DFT results

PtLaBaTe<sub>3</sub> (Cmcm, #63)
functional: r²SCAN+rVV10
product of resistivity and electron mean free path along the least favourable axis: 79.5 ×10⁻¹⁶ Ω m²

Ga<sub>3</sub>Ni<sub>2</sub>Sr<sub>3</sub> (Cmcm, #63)
functional: r2SCAN
product of resistivity and electron mean free path along the least favourable axis: 77.0 ×10⁻¹⁶ Ω m²

Zn<sub>7</sub>Zr (P4/mmm, #123)
functional: r2SCAN
product of resistivity and electron mean free path along the least favourable axis: 19.3 ×10⁻¹⁶ Ω m²

InCdBa<sub>4</sub> (P4/mmm, #123)
functional: r2SCAN
product of resistivity and electron mean free path along the least favourable axis: 123 ×10⁻¹⁶ Ω m²
spin polarization of the current: -10 %

IrFeTi<sub>4</sub> (P4/mmm, #123)
functional: r2SCAN
product of resistivity and electron mean free path along the least favourable axis: 23.0 ×10⁻¹⁶ Ω m²
spin polarization of the current: -11 %

Rh<sub>6</sub>Cr<sub>5</sub>Sb (C2/m, #12)
functional: r2SCAN
product of resistivity and electron mean free path along the least favourable axis: 23.0 ×10⁻¹⁶ Ω m²

RhNiMg<sub>2</sub> (P4/mmm, #123)
functional: r2SCAN
product of resistivity and electron mean free path along the least favourable axis: 14.4 ×10⁻¹⁶ Ω m²

IrCo<sub>2</sub>Fe (P4/mmm, #123)
functional: r2SCAN
product of resistivity and electron mean free path along the least favourable axis: 7.32 ×10⁻¹⁶ Ω m²
spin polarization of the current: 29 %

In<sub>2</sub>Au<sub>2</sub>Mg<sub>2</sub>Ca (R-3m, #166)
functional: r2SCAN
product of resistivity and electron mean free path along the least favourable axis: 16.3 ×10⁻¹⁶ Ω m²

Pd2MnIn (P4/mmm)
functional: r2SCAN
product of resistivity and electron mean free path along the least favourable axis: 15.1 ×10⁻¹⁶ Ω m²

Al<sub>8</sub>Pd<sub>3</sub>Sr<sub>3</sub> (Immm, #71)
functional: r2SCAN
product of resistivity and electron mean free path along the least favourable axis: 32.6 ×10⁻¹⁶ Ω m²

Ga<sub>2</sub>Co<sub>3</sub>Ca (P6/mmm, #191)
functional: r2SCAN
product of resistivity and electron mean free path along the least favourable axis: 20.9 ×10⁻¹⁶ Ω m²

SnPd<sub>14</sub>Rh (Amm2, #38)
functional: r2SCAN
product of resistivity and electron mean free path along the least favourable axis: 18.6 ×10⁻¹⁶ Ω m²
spin polarization of the current: 14 %

Ga<sub>2</sub>ZnRh<sub>4</sub>Cr (P4/mmm, #123)
functional: r2SCAN
product of resistivity and electron mean free path along the least favourable axis: 25.6 ×10⁻¹⁶ Ω m²

Zr2Ni6Zn (C2/m)
functional: r2SCAN
product of resistivity and electron mean free path along the least favourable axis: 22.5 ×10⁻¹⁶ Ω m²

Pd<sub>2</sub>ZrHf (P4/mmm, #123)
functional: r2SCAN
product of resistivity and electron mean free path along the least favourable axis: 6.83 ×10⁻¹⁶ Ω m²

Ga<sub>2</sub>RhZr (Cmcm, #63)
functional: r2SCAN
product of resistivity and electron mean free path along the least favourable axis: 23.9 ×10⁻¹⁶ Ω m²

SnAgCa<sub>3</sub> (Cmcm, #63)
functional: r2SCAN
product of resistivity and electron mean free path along the least favourable axis: 53.3 ×10⁻¹⁶ Ω m²

CuCa<sub>2</sub> (Pnma, #62)
functional: r²SCAN+rVV10
product of resistivity and electron mean free path along the least favourable axis: 22.0 ×10⁻¹⁶ Ω m²

InCuY (P-62m, #189)
functional: r2SCAN
product of resistivity and electron mean free path along the least favourable axis: 41.2 ×10⁻¹⁶ Ω m²

Ga<sub>4</sub>Yb (I4/mmm, #139)
functional: r2SCAN
product of resistivity and electron mean free path along the least favourable axis: 46.8 ×10⁻¹⁶ Ω m²

Ga<sub>3</sub>Zn<sub>2</sub>Y (P-1, #2)
functional: r2SCAN
product of resistivity and electron mean free path along the least favourable axis: 30.5 ×10⁻¹⁶ Ω m²

GaCd<sub>2</sub>Mg<sub>6</sub> (P-62m, #189)
functional: r2SCAN
product of resistivity and electron mean free path along the least favourable axis: 15.7 ×10⁻¹⁶ Ω m²

ZnPt<sub>3</sub>Co<sub>2</sub> (P4/mmm, #123)
functional: r2SCAN
product of resistivity and electron mean free path along the least favourable axis: 11.7 ×10⁻¹⁶ Ω m²
spin polarization of the current: 53 %

Sn<sub>7</sub>Pd<sub>4</sub>Sr<sub>3</sub> (C2/m, #12)
functional: r2SCAN
product of resistivity and electron mean free path along the least favourable axis: 27.6 ×10⁻¹⁶ Ω m²

GaAu<sub>2</sub>RhBa<sub>8</sub> (Cmmm, #65)
functional: r2SCAN
product of resistivity and electron mean free path along the least favourable axis: 51.9 ×10⁻¹⁶ Ω m²

Al<sub>2</sub>TaHf<sub>3</sub>C<sub>2</sub> (P3m1, #156)
functional: r2SCAN
product of resistivity and electron mean free path along the least favourable axis: 25.3 ×10⁻¹⁶ Ω m²

Sn<sub>5</sub>PtCa<sub>3</sub> (P-62m, #189)
functional: r2SCAN
product of resistivity and electron mean free path along the least favourable axis: 27.2 ×10⁻¹⁶ Ω m²

Rh<sub>2</sub>GeSb (Pmn2<sub>1</sub>, #31)
functional: r2SCAN
product of resistivity and electron mean free path along the least favourable axis: 55.5 ×10⁻¹⁶ Ω m²

Au<sub>4</sub>Mg<sub>2</sub>ScY (R-3m, #166)
functional: r2SCAN
product of resistivity and electron mean free path along the least favourable axis: 12.9 ×10⁻¹⁶ Ω m²

Y5Pt (C2/m)
functional: r2SCAN
product of resistivity and electron mean free path along the least favourable axis: 30.3 ×10⁻¹⁶ Ω m²
spin polarization of the current: -4 %

Al<sub>2</sub>InAgSc<sub>4</sub> (R-3m, #166)
functional: r2SCAN
product of resistivity and electron mean free path along the least favourable axis: 20.4 ×10⁻¹⁶ Ω m²